compound, space group, case, theory, remark, energy of substitution [eV]
trigonal Hf2TiCN2, "P-3m1, No. 164", "Sn-on-Ti substitution (Sn(Ti)), site fraction 1/4", PBE, doubtful, 6.08
rock salt cadmium sulphide, -, "Al-on-Cd substitution (Al(Cd)), site fraction 1/16", PET-OMat-S (machine-learned potential), -, -0.89
triclinic Ge3Si2, "P1, No. 1", "Sb-on-Ge substitution (Sb(Ge)) (site 2 of 6), site fraction 1/18", PBE, doubtful: it includes the strain energy of another functional's geometry, 0.88
InAlSb2, P-4m2, "Se substituting for Sb, 1 in 16", PBEsol, doubtful: it includes the strain energy of another functional's geometry, -0.35